Calculated properties

When MnCo5 (Cmmm) is calculated with DFT-PBEsol, the lattice constant a is 3.466 angstrom, the cell parameter along the b axis is 10.54 angstrom, the lattice constant c is 3.454 angstrom, the ρ is 9.206 g/cc and the mean NN distance is 2.414 angstrom.

We ran mBJ on β-Y2Si2O7 (3 GPa) and found that its computed Eg is 6.87 eV.